- Cr3 Fe1 Mn2 O8 (space group R-3m), neutral V$_\text{Cr}$, supercell size: 28 atoms: DFT-r2SCAN mean outward relaxation of the nearest neighbours around the defect 0.192 Å, maximum atomic displacement in the host lattice 0.303 Å
- As2 Ga4 In3 P5 (space group Cm), neutral V$_\text{P}$ (site 4 of 5), supercell size: 42 atoms: DFT-r2SCAN mean outward relaxation of the nearest neighbours around the defect -0.248 Å, maximum atomic displacement in the host lattice 1.031 Å
- Nb1 Os1 Sb1 (space group F-43m), neutral V$_\text{Os}$, supercell size: 24 atoms: DFT-r2SCAN mean outward relaxation of the nearest neighbours around the defect -0.080 Å, maximum atomic displacement in the host lattice 0.089 Å
- Hf3 Sc1 Zn8 (space group P3m1), neutral Zn$_\text{Hf}$ (next to 3 Hf, 1 Sc and 12 Zn), supercell size: 36 atoms: DFT-r2SCAN mean outward relaxation of the nearest neighbours around the defect 0.005 Å, maximum atomic displacement in the host lattice 0.137 Å
- Nb1 Pt12 Zn3 (space group P4/mmm), neutral V$_\text{Zn}$ (site 2 of 2), supercell size: 32 atoms: DFT-r2SCAN mean outward relaxation of the nearest neighbours around the defect -0.027 Å, maximum atomic displacement in the host lattice 0.055 Å
- Sn2Ge3 (space group I41), neutral Ge vacancy (next to 2 Ge and 2 Sn), 30-atom cell: DFT-r2SCAN mean outward relaxation of the nearest neighbours around the defect -0.368 Å, maximum atomic displacement in the host lattice 0.584 Å
- Cs2BaThS4 (space group P2/m), neutral Cs vacancy (site 1 of 2), 32-atom cell: DFT-r2SCAN mean outward relaxation of the nearest neighbours around the defect 0.059 Å, maximum atomic displacement in the host lattice 0.185 Å
- In4Ga3PAs6 (space group P1), neutral As-on-Ga antisite (site 3 of 3), 28-atom cell: DFT-r2SCAN mean outward relaxation of the nearest neighbours around the defect 0.128 Å, maximum atomic displacement in the host lattice 0.148 Å
- Ag4 Cu1 Mg5 (space group P4/mmm), neutral V$_\text{Mg}$ (site 3 of 3), supercell size: 40 atoms: DFT-r2SCAN mean outward relaxation of the nearest neighbours around the defect -0.033 Å, maximum atomic displacement in the host lattice 0.474 Å
- Ge1 Mo1 Si3 W1 (space group P4mm), neutral Ge$_\text{Mo}$, supercell size: 24 atoms: DFT-r2SCAN mean outward relaxation of the nearest neighbours around the defect 0.062 Å, maximum atomic displacement in the host lattice 0.096 Å
- O4 Pt1 Rb3 (space group I4/mmm), neutral V$_\text{O}$, supercell size: 32 atoms: DFT-r2SCAN mean outward relaxation of the nearest neighbours around the defect 0.372 Å, maximum atomic displacement in the host lattice 0.542 Å
- Cu4 In2 Mg1 Ti1 (space group P4/mmm), neutral V$_\text{Cu}$, supercell size: 32 atoms: DFT-r2SCAN (remark: doubtful: the result may have an error that comes from the set-up or the analysis) mean outward relaxation of the nearest neighbours around the defect -0.027 Å
- GeSiO4 (space group I41md), neutral Si-on-Ge antisite, 48-atom cell: DFT-r2SCAN mean outward relaxation of the nearest neighbours around the defect -0.070 Å, maximum atomic displacement in the host lattice 0.077 Å
- Al3 Mg2 Ni1 (space group P6$_{3}$/mmc), neutral V$_\text{Ni}$, supercell size: 36 atoms: DFT-r2SCAN mean outward relaxation of the nearest neighbours around the defect 0.026 Å, maximum atomic displacement in the host lattice 0.041 Å
- GeSiCSn (space group Pm), neutral Ge vacancy (next to 3 Si and 1 Sn), 32-atom cell: DFT-r2SCAN mean outward relaxation of the nearest neighbours around the defect -0.250 Å, maximum atomic displacement in the host lattice 0.426 Å
- Pd14InSb (space group P4/mmm), neutral Pd vacancy (site 1 of 5), 32-atom cell: DFT-r2SCAN mean outward relaxation of the nearest neighbours around the defect -0.040 Å, maximum atomic displacement in the host lattice 0.069 Å
- Cl6 Cs2 K1 Rh1 (space group Fm-3m), neutral V$_\text{Cs}$, supercell size: 40 atoms: DFT-r2SCAN mean outward relaxation of the nearest neighbours around the defect 0.160 Å, maximum atomic displacement in the host lattice 0.232 Å
- As1 In4 P3 (space group I2$_{1}$2$_{1}$2$_{1}$), neutral V$_\text{As}$, supercell size: 32 atoms: DFT-r2SCAN mean outward relaxation of the nearest neighbours around the defect -0.267 Å, maximum atomic displacement in the host lattice 0.380 Å
- Au1 La1 S2 (space group Pbcm), neutral V$_\text{La}$, supercell size: 32 atoms: DFT-r2SCAN mean outward relaxation of the nearest neighbours around the defect -0.076 Å, maximum atomic displacement in the host lattice 0.434 Å
- SnGe12Si3 (space group Pm), neutral Ge-on-Si antisite (site 3 of 3), 32-atom cell: DFT-r2SCAN mean outward relaxation of the nearest neighbours around the defect 0.036 Å, maximum atomic displacement in the host lattice 0.047 Å
- C4 Ge3 Si1 (space group P-6m2), neutral V$_\text{Ge}$ (site 2 of 2), supercell size: 32 atoms: r²SCAN+D3(BJ) mean outward relaxation of the nearest neighbours around the defect 0.046 Å, maximum atomic displacement in the host lattice 0.800 Å
- Ir1 O5 Sr1 Zn1 (space group C2/c), neutral Sr$_\text{Zn}$, supercell size: 32 atoms: DFT-r2SCAN mean outward relaxation of the nearest neighbours around the defect 0.297 Å, maximum atomic displacement in the host lattice 0.387 Å
- Sn4Ge11Si (space group P3m1), neutral Ge vacancy (site 1 of 11), 48-atom cell: DFT-r2SCAN mean outward relaxation of the nearest neighbours around the defect -0.247 Å, maximum atomic displacement in the host lattice 0.366 Å
- Sr2Zn4AlGe3 (space group P-4m2), neutral Zn vacancy (site 1 of 3), 30-atom cell: DFT-r2SCAN mean outward relaxation of the nearest neighbours around the defect -0.022 Å, maximum atomic displacement in the host lattice 0.097 Å
- Ge1 Si7 Ti3 V1 (space group P2), neutral Vac$_\text{Ti}$ (next to 10 Si), supercell size: 36 atoms: DFT-r2SCAN mean outward relaxation of the nearest neighbours around the defect -0.054 Å, maximum atomic displacement in the host lattice 0.153 Å
- Zn8S5Se3 (space group R3m), neutral Zn vacancy (site 4 of 8), 48-atom cell: DFT-r2SCAN mean outward relaxation of the nearest neighbours around the defect 0.004 Å, maximum atomic displacement in the host lattice 0.120 Å
- La2Pd3AgP4 (space group P-4m2), neutral Pd-on-Ag antisite, 40-atom cell: DFT-r2SCAN mean outward relaxation of the nearest neighbours around the defect -0.078 Å, maximum atomic displacement in the host lattice 0.078 Å
- NbMo2RuN4 (space group P3m1), neutral Ru-on-Mo antisite (site 2 of 2), 32-atom cell: DFT-r2SCAN mean outward relaxation of the nearest neighbours around the defect 0.045 Å, maximum atomic displacement in the host lattice 0.242 Å
- Fe6NiGaN2 (space group Fm-3m), neutral Ni-on-Ga antisite, 40-atom cell: DFT-r2SCAN mean outward relaxation of the nearest neighbours around the defect -0.021 Å, maximum atomic displacement in the host lattice 0.021 Å
- Mg1 Pd5 Te1 (space group P4/mmm), neutral Pd$_\text{Te}$, supercell size: 28 atoms: DFT-r2SCAN mean outward relaxation of the nearest neighbours around the defect -0.006 Å, maximum atomic displacement in the host lattice 0.022 Å
- Nb5 P6 Ta1 (space group C2), neutral V$_\text{P}$ (site 2 of 4), supercell size: 36 atoms: DFT-r2SCAN mean outward relaxation of the nearest neighbours around the defect 0.018 Å, maximum atomic displacement in the host lattice 0.054 Å
- As2 Te2 Ti1 Zr1 (space group Imm2), neutral As$_\text{Ti}$, supercell size: 30 atoms: DFT-r2SCAN mean outward relaxation of the nearest neighbours around the defect 0.090 Å, maximum atomic displacement in the host lattice 0.141 Å